compound; system; method; IAO charge on Ca [e]; total IAO partial charge on catecholate [e]; ⟨q_IAO⟩ of the H₂O ligands [e]; IAO partial charge of the OH ligand [e]; net atomic charge of the most positive H from IAO population analysis [e]
[Ca(C6H4O2)(OH)(H2O)5]⁻(aq); "distorted dodecahedral, singlet, ligand bound by 2 phenolic O; ligand, in any protonation state: catecholate"; ωB97M-V/SMD//B3LYP-D4 with no outer waters; 1.77; -1.70; -0.07; -0.72; 0.417